Computed values

Q: What does HSE06 hybrid DFT give for Ag2BiSbSe4 (space group Imma)?
A: The cell volume per atom is 24.4 Å^3/atom.